[HSE06+D3] chalcopyrite ZnGeAs2: calculated minimum direct energy gap = 1.27 eV, calculated band-gap energy (incl. SOC) = 1.18 eV, ρ_calc = 5.47 g/cm3, signed distance to the hull of all other phases (positive above) = -61 meV per atom [lab value: band gap = 1.15 eV (chalcopyrite, at Γ), density = 5.32 g/cm³ (chalcopyrite)]
[r²SCAN] Ti4ZnGa11(113) slab in P4mm, #99: surface energy per unit area = 1.23 J/m^2